Simulation summary

formula; case; functional; remark; result
bare Ge(100), with buckled dimers (p(2×2)); C atom (bonded to H, O and 2 C) of intact adsorbed iPrOH, coverage 0.78 per nm²; HSE06 ΔSCF on r²SCAN+rVV10 geometries; less sure, as electrons probably drifted into a level that the hole pulls down; C 1s BE (vs. E_vac of the adsorbate-free surface, one-point calibration to experiment) 291.76 eV
hydroxylated monoclinic HfO2(-111), with 2.3 terminal OH and 2.3 bridging OH per nm²; C atom (bonded to 2 H, C and Zn) of intact adsorbed ZnEt2, coverage 0.76 per nm²; r²SCAN ΔSCF on r²SCAN+rVV10 geometries; its lab check passed, but had no case like this; C 1s BE (vs. E_vac of the adsorbate-free surface, one-point calibration to experiment) 288.36 eV
Si(100)-(2×1) with two H atoms per dimer, one at each end; "C atom (in C13H17HfO; bonded to 3 H and C; 3.8 Å above the adsorbate-free surface's top heavy atom) of the adsorbed product of the step Si-H* + Hf(MeCp)2Me(OMe) → Si-Hf(MeCp)2(OMe)* + CH4, θ = 0.85 nm⁻²"; r²SCAN ΔSCF on r²SCAN+rVV10 geometries; "its lab check passed, but had no case like this; the product may have lower forms"; C 1s BE (vs. E_vac of the adsorbate-free surface, one-point calibration to experiment) 290.15 eV
trimethylsilylated α-cristobalite SiO2(101) (2.4 OSiMe3/nm², 2.4 OH/nm²); "C atom (in a molecule with no bond to the surface; bonded to 2 C and N) of intact adsorbed aniline, θ = 0.61 nm⁻²"; PBEsol ΔSCF on r²SCAN+rVV10 geometries; "its lab check passed, but had no case like this; one of several forms of this termination"; C 1s BE (vs. E_vac of the adsorbate-free surface, one-point calibration to experiment) 290.41 eV
Ru(0001) (clean surface); "C atom (in CH3; bonded to 3 H, and to 3 Ru of the surface; one of 2 alike) of reacted InMe3 (split into CH3In (on Ru) and 2 × CH3 (on Ru)), θ = 0.99 nm⁻²"; RPBE ΔSCF on r²SCAN+rVV10 geometries; "its lab check passed, but had no case like this; other products may be lower"; EB(C 1s) (EF = 0, calibrated to one experimental line) 284.23 eV
amorphous Si3N4 with NH2 and NH surface densities of 4.3 and 4.3 nm⁻², respectively; "C atom (bonded to 3 H and N; one of 2 alike) of intact adsorbed HNMe2, θ = 0.86 nm⁻²"; PBEsol ΔSCF on r²SCAN+rVV10 geometries; "its lab check passed, but had no case like this; one small patch, and a learned potential made the glass; the surface is metastable, as it has a lower form"; C 1s BE (vs. E_vac of the adsorbate-free surface, one-point calibration to experiment) 289.99 eV
bare Mo(110); "C atom (in C4O4W; bonded to O and W, and to 3 Mo of the surface; one of 3 alike) of the adsorbed product of the step W(CO)5* → W(CO)4* + CO* (earlier: W(CO)6 dissociates at its bond to CO), coverage 0.89 per nm²"; PBEsol ΔSCF on r²SCAN+rVV10 geometries; "its lab check passed, but had no case like this; the product may have lower forms"; EB(C 1s) (EF = 0, calibrated to one experimental line) 284.83 eV
gaseous 2,2,6,6-tetramethyl-3,5-heptanedione (enol) (Hthd); "C atom (bonded to O and 2 C; C-O 1.25 Å, C-C 1.43 to 1.53 Å), isolated molecular species"; PBEsol ΔSCF on r²SCAN+rVV10 geometries; -; "EB(C 1s) (E_vac = 0, calibrated to one experimental line) 292.30 eV; C 1s BE shift from C with 4 bonded H neighbors in CH4 vapor 1.46 eV"